- Ta in Im3̄m, kink in the [11̄1]-oriented step on the (110) surface, stepped and kinked (13 11 4̄) surface, not reconstructed, inter-kink distance = 9.5 Å, terrace width = 9.6 Å, at the Ta site coordinated by 11 atoms within 3.41 Å: PBEsol outward displacement from the bulk site (normal to the vicinal surface) -0.02 Å, mean change in its bond lengths from the bulk -0.8 %, centre of its occupied d states (relative to the Fermi level) -1.60 eV
- Pt in Fm-3m, kink in the B step (close-packed, with a triangular microfacet) on the (111) surface, unreconstructed, from the vicinal (13 15 7) surface with kinks 9.7 Å apart and terraces 8.0 Å wide, for the Pt atom with 6 neighbours within 3.32 Å: PBEsol outward displacement from the bulk site (normal to the vicinal surface) -0.22 Å, mean change in its bond lengths from the bulk -3.9 %, centre of its occupied d states (relative to the Fermi level) -2.56 eV
- TaN(111) in Fm3̄m, topmost Ta atom on the Ta-terminated side of a relaxed 17.8 Å thick (1×1) slab, other side N-terminated, cleaved between planes 1.27 Å apart: r2SCAN (remark: in r2SCAN the structure is unstable, or nearly so, even before it's strained; may depend on the slab's thickness; the slab may have begun to change phase, so it may depend on the thickness; the clean faces are a reconstruction, which may need heat to form; the slab has begun to turn into another phase) outward displacement from the bulk site 0.16 Å, lateral displacement from the bulk site 1.77 Å, Bader charge 0.95 e, shortest Ta-N distance 2.11 Å
- BeTe(111) in F4̄3m, topmost Be atom on the Be-terminated side of a relaxed 19.6 Å thick (1×1) slab, other side Te-terminated, cleaved between planes 2.45 Å apart: r2SCAN (remark: may depend on the slab's thickness) outward displacement from the bulk site -0.31 Å, lateral displacement from the bulk site 0.00 Å, Bader charge 1.39 e, shortest Be-Te distance 2.346 Å, atomic magnetic moment 0.13 μB
- PtSi(100) in Pnma, MnP-type, lattice axes b < a < c, slab thickness 16.8 Å, relaxed 1×1, cut between layers separated by 0.81 Å, Si outermost on each side, Pt lying 1.03 Å under the outermost atom: r2SCAN (remark: in r2SCAN the structure is unstable, or nearly so, even before it's strained) outward displacement from the bulk site -0.05 Å, lateral displacement from the bulk site 0.14 Å, Bader charge -1.43 e, shortest Pt-Si distance 2.34 Å
- Rh in Fm3̄m, kink in the [011]-oriented step on the (100) surface, averaged over rhodium atoms having 7 neighbors within a 3.20 Å radius, from high-index (29 5̄ 3) without reconstruction, 10.7 Å between kinks, terraces of width 9.7 Å: PBEsol outward displacement from the bulk site (normal to the vicinal surface) -0.14 Å, mean change in its bond lengths from the bulk -2.1 %, centre of its occupied d states (relative to the Fermi level) -2.33 eV
- ZrN in Fm-3m, (210) surface, 15.4 Å slab, relaxed in the 1×1 cell, cut between atomic planes 1.03 Å apart, with Zr and N outermost on both sides, for the Zr atom 1.89 Å below the outermost atom: r2SCAN (remark: r2SCAN probably overstates the clean faces' magnetism) outward displacement from the bulk site 0.12 Å, lateral displacement from the bulk site 0.11 Å, Bader charge 1.99 e, shortest Zr-N distance 2.224 Å
- SrO in Fm-3m, (110) surface, 16.4 Å slab, relaxed in the 1×1 cell, cut between atomic planes 1.82 Å apart, with Sr and O outermost on both sides, for the O atom 1.60 Å below the outermost atom: r2SCAN outward displacement from the bulk site 0.11 Å, lateral displacement from the bulk site 0.00 Å, Bader charge -1.50 e, shortest O-Sr distance 2.429 Å